First-principles data

Nb3CrC4 (space group Pm-3m), -2% biaxial strain in the (001) plane by MS1 => average volume per atom 10 A^3/atom